Computed values

PBEsol, harmonic run on InSb2Te (space group R-3m) finished: PBEsol frequency of the lowest zone-center optical mode (imaginary given as negative) = 52 cm⁻¹, GGA-PBEsol frequency of the top Gamma-point phonon excluding the LO shift = 123 cm⁻¹, PBEsol-calculated frequency of the lowest-lying cell-doubling phonon (negative for an unstable mode) = 26 cm⁻¹, PBEsol frequency of the most unstable phonon mode (negative, or 0 if no mode is unstable) = 0 cm⁻¹, upper edge of the PBEsol phonon spectrum = 132 cm⁻¹, centroid of the PBEsol phonon density of states = 83 cm⁻¹